Task: estimate the r2SCAN meta-GGA result for Al10Cr2Mg (Cmcm, No. 63).
Answer: absolute value of eQV_zz/h at the chromium nucleus 6.94 MHz and highest Cr NQR frequency 3.49 MHz

Q: What does r2SCAN meta-GGA give for CoRh3Al4 (P4/mmm)?
A: The magnetic moment per atom is 0.06 Bohr magnetons per atom.